Simulation summary

formula	symmetry	case	theory	average nearest-neighbor distance ⟨d_NN⟩ [Å]	geometric slab thickness excluding atomic radii [Å]	shortest nearest-neighbor distance [Å]
Ba3ZnP2S	No. 123	(110) surface plane, 13.2-Å-thick slab	PBE	2.725	9.995	2.215